Simulation summary

1. Cl2 adsorbed on aminated monoclinic HfO2(001), with 3.8 bridging NH2 and 3.8 bridging OH per nm², coverage 0.95 per nm², reacted: split into Cl (on Hf) and Cl (on N), 1 Cl-Cl bond opened: ωB97M-V//r2SCAN+rVV10 (remark: not checked against measurements; the surface is metastable, as it has a lower form; other products may be lower) reactive adsorption energy from the gas (negative if exothermic) -1.54 eV
2. Si2H6 on the clean bixbyite In2O3(111) surface, coverage 0.56 per nm², reacted: split into 2 × SiH3 (on O), 1 Si-Si bond opened: r2SCAN+rVV10 (remark: not checked against measurements; electrons probably enter the slab's conduction band, so it's sensitive to the cell and method; other products may be lower) reactive adsorption energy from the gas (negative if exothermic) -3.68 eV
3. hexafluoroacetylacetone (enol) adsorbed on Si(100)-(2×1), with one F on each dimer atom, coverage 0.85 per nm², reacted: 1 of its O on 1 Si, 1 of its C on 1 Si, inserted into a surface bond, and in the adsorbate 1 O-H bond opened and 1 O-H bond formed, and in the surface 1 Si-Si bond opened: RPBE-D3//r2SCAN+rVV10 (remark: not checked against measurements; other products may be lower) reactive adsorption energy from the gas (negative if exothermic) -0.69 eV